DFT results

Crystal; Case; Functional; Remark; Result
a stack of MoSe2, WSe2 and MoSe2 (bottom to top) in AbA CaC AbA stacking; sites lettered from the bottom, anions in capitals, strained to a common lattice; optB86b-vdW; not checked against measurements; "spacing between the facing atomic planes of layers 1 and 2 (from the bottom) 3.180 Å; spacing between the facing atomic planes of layers 2 and 3 (from the bottom) 3.180 Å"
8-layer MoS2 with AbA BcB CaC AbA BcB CaC AbA BcB stacking; stacking listed bottom to top, anions in uppercase; optB86b-vdW; not checked against measurements; "spacing between the facing atomic planes of layers 1 and 2 (from the bottom) 3.036 Å; spacing between the facing atomic planes of layers 2 and 3 (from the bottom) 3.035 Å; spacing between the facing atomic planes of layers 3 and 4 (from the bottom) 3.035 Å; spacing between the facing atomic planes of layers 4 and 5 (from the bottom) 3.033 Å; spacing between the facing atomic planes of layers 5 and 6 (from the bottom) 3.035 Å; spacing between the facing atomic planes of layers 6 and 7 (from the bottom) 3.035 Å"
3-layer stack of H-MoTe2 in AbA BcB CaC stacking; stacking listed bottom to top, anions in uppercase; DFT (LDA); not checked against measurements; "spacing between the facing atomic planes of layers 1 and 2 (from the bottom) 3.333 Å; spacing between the facing atomic planes of layers 2 and 3 (from the bottom) 3.334 Å"
a 3-layer stack of MoSe2 in AbA BcB AbA stacking; sites lettered from the bottom, anions in capitals; r2SCAN+rVV10; -; "spacing between the facing atomic planes of layers 1 and 2 (from the bottom) 3.248 Å; spacing between the facing atomic planes of layers 2 and 3 (from the bottom) 3.248 Å"
5-layer stack of WSe2 in AbA CaC AbA BcB CbC stacking; stacking listed bottom to top, anions in uppercase; optB86b-vdW; not checked against measurements; "spacing between the facing atomic planes of layers 1 and 2 (from the bottom) 3.199 Å; spacing between the facing atomic planes of layers 2 and 3 (from the bottom) 3.199 Å; spacing between the facing atomic planes of layers 3 and 4 (from the bottom) 3.198 Å; spacing between the facing atomic planes of layers 4 and 5 (from the bottom) 3.187 Å"
a 5-layer stack of BN in Ab Ca Ac Ca Ab stacking; sites lettered from the bottom, anions in capitals; optB86b-vdW; not checked against measurements; "spacing between the facing atomic planes of layers 1 and 2 (from the bottom) 3.255 Å; spacing between the facing atomic planes of layers 2 and 3 (from the bottom) 3.259 Å; spacing between the facing atomic planes of layers 3 and 4 (from the bottom) 3.259 Å; spacing between the facing atomic planes of layers 4 and 5 (from the bottom) 3.255 Å"
5-layer-thick WS2 film stacked AbA-CaC-AcA-CaC-AbA; stacking listed bottom to top, anions in uppercase; rev-vdW-DF2; not checked against measurements; "spacing between the facing atomic planes of layers 1 and 2 (from the bottom) 3.051 Å; spacing between the facing atomic planes of layers 2 and 3 (from the bottom) 3.055 Å; spacing between the facing atomic planes of layers 3 and 4 (from the bottom) 3.055 Å; spacing between the facing atomic planes of layers 4 and 5 (from the bottom) 3.051 Å"
stack of MoS2, WS2 and WS2 (bottom to top) in AbA CaC BcB stacking; sites labeled bottom to top, uppercase for anions and lowercase for cations, strained to the same lattice parameter; r2SCAN+rVV10; not checked against measurements; "spacing between the facing atomic planes of layers 1 and 2 (from the bottom) 3.113 Å; spacing between the facing atomic planes of layers 2 and 3 (from the bottom) 3.132 Å"
5-layer stack of GaS in AbbA CaaC AbbA CaaC AbbA stacking; stacking listed bottom to top, anions in uppercase; rev-vdW-DF2; not checked against measurements; "spacing between the facing atomic planes of layers 1 and 2 (from the bottom) 3.129 Å; spacing between the facing atomic planes of layers 2 and 3 (from the bottom) 3.132 Å; spacing between the facing atomic planes of layers 3 and 4 (from the bottom) 3.132 Å; spacing between the facing atomic planes of layers 4 and 5 (from the bottom) 3.129 Å"
5-layer stack of InSe in AbbA BccB AbbA BccB AbbA stacking; stacking listed bottom to top, anions in uppercase; DFT (LDA); not checked against measurements; "spacing between the facing atomic planes of layers 1 and 2 (from the bottom) 2.869 Å; spacing between the facing atomic planes of layers 2 and 3 (from the bottom) 2.872 Å; spacing between the facing atomic planes of layers 3 and 4 (from the bottom) 2.872 Å; spacing between the facing atomic planes of layers 4 and 5 (from the bottom) 2.869 Å"
a stack of α-In2Se3-type Ga2Se3 (fourfold side up), α-In2Se3-type Ga2Se3 (fourfold side up) and α-In2Se3-type Ga2Se3 (fourfold side down) (bottom to top) in AcBbA BaCcB CaAbC stacking; sites lettered from the bottom, anions in capitals; DFT (LDA); "not checked against measurements; rough, as the gap is nearly or fully closed"; "spacing between the facing atomic planes of layers 1 and 2 (from the bottom) 3.090 Å; spacing between the facing atomic planes of layers 2 and 3 (from the bottom) 3.099 Å"
stack of α-In2Se3-type In2S3 (fourfold side down), α-In2Se3-type In2S3 (fourfold side down) and α-In2Se3-type In2S3 (fourfold side up) (bottom to top) in AbBcA BcCaB CbAaC stacking; stacking listed bottom to top, anions in uppercase; rev-vdW-DF2; "not checked against measurements; rough, as the gap is nearly or fully closed"; "spacing between the facing atomic planes of layers 1 and 2 (from the bottom) 2.876 Å; spacing between the facing atomic planes of layers 2 and 3 (from the bottom) 2.877 Å"